Q: What does SCAN+rVV10 give for TaNbW$_{4}$Mo$_{2}$ (No. 115) (remark: doubtful: it includes the strain energy of another functional's geometry)?
A: The ΔH$_{f}$ is -0.10 eV per atom.

Task: estimate the r2SCAN-L result for HfNbSe$_{2}$Te$_{2}$ (No. 164) (remark: doubtful: it includes the strain energy of another functional's geometry).
Answer: ΔH$_{f}$ -0.85 eV per atom

Q: What does r2SCAN meta-GGA give for ZnTlAs$_{3}$O$_{6}$ (No. 146)?
A: The ΔH$_{f}$ is -1.22 eV per atom.

Task: estimate the SevenNet-l3i5 (machine-learned potential) result for Li$_{5}$InO$_{4}$ (No. 10).
Answer: ΔH$_{f}$ -1.79 eV per atom

Task: estimate the vdW-DF-C09 result for BaZn2SnGe (Imm2) (remark: doubtful: it includes the strain energy of another functional's geometry).
Answer: ΔH$_{f}$ -0.37 eV per atom

Task: estimate the HSE06 hybrid DFT result for Y$_{6}$InBiCO (No. 216).
Answer: ΔH$_{f}$ -1.11 eV per atom

Task: estimate the DFT-LDA result for V$_{4}$CN$_{3}$ (No. 10) (remark: doubtful: it includes the strain energy of another functional's geometry).
Answer: ΔH$_{f}$ -1.21 eV per atom

Task: estimate the r2SCAN meta-GGA result for Sr$_{3}$Mg$_{2}$Cu$_{2}$As$_{4}$ (No. 164).
Answer: ΔH$_{f}$ -1.04 eV per atom

Q: What does MS-B86bl give for TiV$_{2}$MoO$_{6}$ (No. 146) (remark: doubtful: it includes the strain energy of another functional's geometry)?
A: The ΔH$_{f}$ is -2.22 eV per atom.

Task: estimate the DFT-LDA result for NaZn$_{2}$AlSe$_{3}$S (No. 8).
Answer: ΔH$_{f}$ -0.85 eV per atom

Q: What does BEEF-vdW give for Rb$_{4}$HgP$_{2}$ (No. 166)?
A: The ΔH$_{f}$ is -0.33 eV per atom.

Q: What does HSE06 hybrid DFT give for CoPt2 (Immm)?
A: The ΔH$_{f}$ is -0.37 eV per atom.

Q: What does MACE-MPA-0 (machine-learned potential) give for Zn3Si5 (R-3m)?
A: The ΔH$_{f}$ is 0.37 eV per atom.

Q: What does DFT (PBEsol) give for MgGeZn$_{3}$O$_{5}$ (No. 44)?
A: The ΔH$_{f}$ is -1.54 eV per atom.

Task: estimate the DFT (PBEsol) result for Al$_{5}$As$_{2}$Bi$_{3}$ (No. 160).
Answer: ΔH$_{f}$ -0.05 eV per atom

Q: What does DFT (PBEsol) give for ordered CdS$_{0.5}$Se$_{0.5}$ (No. 156)?
A: The ΔH$_{f}$ is -0.59 eV per atom.

Q: What does HSE06 hybrid DFT give for TaAu (Cmcm)?
A: The ΔH$_{f}$ is 0.02 eV per atom.

Q: What does DFT-LDA give for WHfNbO6 (P1) (remark: doubtful: it includes the strain energy of another functional's geometry)?
A: The ΔH$_{f}$ is -2.43 eV per atom.

Task: estimate the r2SCAN meta-GGA result for CaSc$_{2}$In$_{3}$ (No. 123).
Answer: ΔH$_{f}$ -0.53 eV per atom

Q: What does DFT (PBEsol) give for ZnMoN$_{2}$ (No. 194)?
A: The ΔH$_{f}$ is -0.41 eV per atom.

Q: What does MS-PBEl give for ordered Mg$_{0.2}$Zn$_{0.8}$O (No. 119)?
A: The ΔH$_{f}$ is -1.58 eV per atom.

Q: What does r2SCAN meta-GGA give for InAl$_{2}$P$_{2}$N (No. 156)?
A: The ΔH$_{f}$ is -0.57 eV per atom.

Q: What does r2SCAN meta-GGA give for ordered Hg$_{0.5}$Zn$_{0.5}$Se (No. 160)?
A: The ΔH$_{f}$ is -0.52 eV per atom.

Task: estimate the DFT (PBEsol) result for SiSnO4 (Cmmm).
Answer: ΔH$_{f}$ -2.17 eV per atom